Calculated properties

We ran DD-PBE0 on interstitial H in amorphous InGaZnO4 of low density (5.24 g/cm³) (168-atom sample no. 8) (remark: a learned potential made the glass; the activation energy is too high, to judge by measurements) and found that its long-range migration barrier from the deepest site (charge +1) is 1.71 eV.

We ran HISS on interstitial H in amorphous In-Ga-Zn oxide (In:Ga:Zn = 4:1:1) (174-atom sample no. 4) (remark: a learned potential made the glass; the activation energy is too high, to judge by measurements) and found that its long-range migration barrier from the deepest site (charge +1) is 1.62 eV.

When oxygen vacancy in amorphous In–Ga–O (In:Ga = 2:1) (180-atom cell, configuration 7) is calculated with r2SCAN (remark: a learned potential made the glass; not checked against measurements; corrected for the glass's own relaxation), the long-range migration barrier from the deepest site (charge +2) is 1.24 eV.

We ran HSE06 (relaxed in HSE06) on oxygen vacancy in amorphous In–Zn–O (In:Zn = 5:1) (174-atom cell, configuration 1) (remark: a learned potential made the glass; not checked against measurements) and found that its long-range migration barrier from the deepest site (charge +2) is 1.22 eV.

When oxygen vacancy in amorphous In–Zn–O (In:Zn = 1:3) (mean value over samples) is calculated with HSE06 (remark: a learned potential made the glass; not checked against measurements), the long-range migration barrier from the deepest site (charge +2) is 1.36 eV.

We ran HSE06 on an O vacancy in amorphous In-Ga-Zn oxide (In:Ga:Zn = 3:2:1) (174-atom sample no. 1) (remark: a learned potential made the glass; not checked against measurements) and found that its long-range migration barrier from the deepest site (charge +2) is 1.53 eV.

When an O vacancy in amorphous In-Ga-Zn oxide (In:Ga:Zn = 2:1:1) (171-atom sample no. 3) is calculated with HSE06 (relaxed in HSE06) (remark: a learned potential made the glass; not checked against measurements; the highest saddle's energy is only estimated), the long-range migration barrier from the deepest site (charge +2) is 1.32 eV.

We ran HSE06 on H_i defect in amorphous In-Ga-Zn oxide, cation ratio In:Ga:Zn = 1:1:4 (156-atom cell, configuration 6) (remark: a learned potential made the glass; the activation energy is too high, to judge by measurements) and found that its long-range migration barrier from the deepest site (charge +1) is 1.25 eV.

We ran HISS on interstitial H in amorphous Ga2O3 (180-atom sample no. 2) (remark: a learned potential made the glass; the activation energy is too high, to judge by measurements) and found that its long-range migration barrier from the deepest site (charge +1) is 1.26 eV.

When H_i defect in amorphous In-Ga-Zn oxide, cation ratio In:Ga:Zn = 2:1:2 (161-atom cell, configuration 7) is calculated with DD-PBE0 (remark: a learned potential made the glass; the activation energy is too high, to judge by measurements), the long-range migration barrier from the deepest site (charge +1) is 1.44 eV.

When an O vacancy in amorphous Ga-Zn oxide (Ga:Zn = 1:5) (150-atom sample no. 5) is calculated with DD-PBE0 (remark: a learned potential made the glass; not checked against measurements), the long-range migration barrier from the deepest site (charge +2) is 1.55 eV.

When oxygen vacancy in amorphous In–Ga–O (In:Ga = 3:1) (180-atom cell, configuration 5) is calculated with HSE06 (relaxed in HSE06) (remark: a learned potential made the glass; not checked against measurements; corrected for the glass's own relaxation), the long-range migration barrier from the deepest site (charge +2) is 1.63 eV.

We ran HSE06 on an O vacancy in amorphous In-Ga-Zn oxide (In:Ga:Zn = 4:2:3) (168-atom sample no. 5) (remark: a learned potential made the glass; not checked against measurements) and found that its long-range migration barrier from the deepest site (charge +2) is 1.58 eV.

When an O vacancy in amorphous Ga-Zn oxide (Ga:Zn = 1:1) (162-atom sample no. 1) is calculated with HISS (remark: a learned potential made the glass; not checked against measurements; the highest saddle's energy is only estimated), the long-range migration barrier from the deepest site (charge +2) is 2.07 eV.

When interstitial H in amorphous In-Zn oxide (In:Zn = 1:1) (162-atom sample no. 3) is calculated with HSE06 (remark: a learned potential made the glass; the activation energy is too high, to judge by measurements), the long-range migration barrier from the deepest site (charge +1) is 1.16 eV.

When an O vacancy in amorphous In-Ga-Zn oxide (In:Ga:Zn = 2:3:1) (174-atom sample no. 5) is calculated with HSE06 (remark: a learned potential made the glass; not checked against measurements), the long-range migration barrier from the deepest site (charge +2) is 1.50 eV.

We ran DD-PBE0 on H_i defect in amorphous In-Ga-Zn oxide, cation ratio In:Ga:Zn = 5:1:3 (168-atom cell, configuration 2) (remark: a learned potential made the glass; the activation energy is too high, to judge by measurements) and found that its long-range migration barrier from the deepest site (charge +1) is 1.71 eV.

We ran r2SCAN on oxygen vacancy in amorphous In–Ga–O (In:Ga = 1:1) (180-atom cell, configuration 2) (remark: a learned potential made the glass; not checked against measurements; corrected for the glass's own relaxation) and found that its long-range migration barrier from the deepest site (charge +2) is 1.21 eV.

When an O vacancy in amorphous In-Zn oxide (In:Zn = 1:5) (mean over samples) is calculated with HSE06 (remark: a learned potential made the glass; not checked against measurements), the long-range migration barrier from the deepest site (charge +2) is 1.34 eV.

When oxygen vacancy in amorphous Ga–Zn–O (Ga:Zn = 1:2) (156-atom cell, configuration 2) is calculated with HISS (remark: a learned potential made the glass; not checked against measurements; corrected for the glass's own relaxation), the long-range migration barrier from the deepest site (charge +2) is 1.99 eV.

We ran HSE06 on oxygen vacancy in amorphous In–Zn–O (In:Zn = 1:2) (156-atom cell, configuration 2) (remark: a learned potential made the glass; not checked against measurements; corrected for the glass's own relaxation) and found that its long-range migration barrier from the deepest site (charge +2) is 1.14 eV.

We ran r2SCAN on an O vacancy in amorphous In-Ga-Zn oxide (In:Ga:Zn = 2:1:3) (162-atom sample no. 3) (remark: a learned potential made the glass; not checked against measurements; a lower path may be missing) and found that its long-range migration barrier from the deepest site (charge +2) is 1.34 eV.

We ran HSE06 (relaxed in HSE06) on an O vacancy in amorphous In-Ga oxide (In:Ga = 1:2) (mean over samples) (remark: a learned potential made the glass; not checked against measurements) and found that its long-range migration barrier from the deepest site (charge +2) is 1.55 eV.

When H_i defect in amorphous In-Ga-Zn oxide, cation ratio In:Ga:Zn = 10:1:1 (177-atom cell, configuration 3) is calculated with HSE06 (remark: a learned potential made the glass; the activation energy is too high, to judge by measurements), the long-range migration barrier from the deepest site (charge +1) is 1.35 eV.

We ran HSE06 on an O vacancy in amorphous In-Ga-Zn oxide (In:Ga:Zn = 3:1:2) (168-atom sample no. 6) (remark: a learned potential made the glass; not checked against measurements; corrected for the glass's own relaxation; a lower path may be missing) and found that its long-range migration barrier from the deepest site (charge +2) is 1.43 eV.

When oxygen vacancy in 1:3:2 amorphous In-Ga-Zn oxide (In:Ga:Zn cation ratio) (168-atom cell, configuration 2) is calculated with r2SCAN (remark: a learned potential made the glass; not checked against measurements), the long-range migration barrier from the deepest site (charge +2) is 1.87 eV.

When oxygen vacancy in 3:1:1 amorphous In-Ga-Zn oxide (In:Ga:Zn cation ratio) (mean value over samples) is calculated with r2SCAN (remark: a learned potential made the glass; not checked against measurements), the long-range migration barrier from the deepest site (charge +2) is 1.31 eV.

When oxygen vacancy in amorphous In–Zn–O (In:Zn = 2:1) (168-atom cell, configuration 7) is calculated with r2SCAN (remark: a learned potential made the glass; not checked against measurements; corrected for the glass's own relaxation), the long-range migration barrier from the deepest site (charge +2) is 1.07 eV.

When a-In<sub>2</sub>O<sub>3</sub> containing one V_O (180-atom cell, configuration 4) is calculated with HSE06 (relaxed in HSE06) (remark: a learned potential made the glass; not checked against measurements), the long-range migration barrier from the deepest site (charge +2) is 1.19 eV.

When an O vacancy in amorphous In-Ga oxide (In:Ga = 1:5) (180-atom sample no. 5) is calculated with DD-PBE0 (remark: a learned potential made the glass; not checked against measurements), the long-range migration barrier from the deepest site (charge +2) is 1.65 eV.

When interstitial H in amorphous In-Ga-Zn oxide (In:Ga:Zn = 1:3:6) (154-atom sample no. 1) is calculated with HSE06 (remark: a learned potential made the glass; the activation energy is too high, to judge by measurements), the long-range migration barrier from the deepest site (charge +1) is 1.36 eV.

When hydrogen interstitial (H_i) in amorphous Ga-Zn oxide with Ga:Zn = 2:1 (168-atom cell, configuration 1) is calculated with HSE06 (remark: a learned potential made the glass; the activation energy is too high, to judge by measurements), the long-range migration barrier from the deepest site (charge +1) is 1.37 eV.